First-principles data

Task: estimate the DD-PBE0 result for oxygen vacancy in amorphous In–Zn–O (In:Zn = 1:5) (mean over sites) (remark: a learned potential made the glass; may be too deep; leaves out levels buried in the valence band, so may be too shallow; some of its traps are shallow in r2SCAN, and may ionise in a larger cell).
Answer: EKS − E_CBM for the filled defect level, q = 0 -1.58 eV

Q: What does ωB97M-V/SMD//B3LYP-D4 give for the aqueous cleavage of the Si-C bond of Si(OH)3-CH2SiH3 (a cluster model of SiC or SiCO) by OH⁻ (6 further explicit waters, etchant at 1 mol/L, associative path) (remark: this method missed its lab check; the change with temperature is unreliable; B3LYP-D4 and ωB97M-V disagree, so the saddle may be misplaced)?
A: The Gibbs free energy barrier at 80 °C (largest rise from the reactants or any preceding minimum) is 111.5 kJ/mol and the common logarithm of the transition-state theory (TST) rate per bond per second in 1 molar etchant at 80 °C is -3.6.

Q: What does r2SCAN+rVV10 give for B substituting for Se in free-standing monolayer 2H-MoSe2 (remark: not checked against measurements)?
A: The formation energy when neutral (from α-B and solid Se) is 3.44 eV.

Task: estimate the ωB97M-V//ωB97X-D3(BJ) result for the reactant complex (RC) for the insertion reaction ZrCl4 + SiF2 → Zr(SiClF2)Cl3 in the gas phase (singlet) (remark: not checked against measurements).
Answer: ΔH_298 with respect to the isolated reactants -36.6 kJ/mol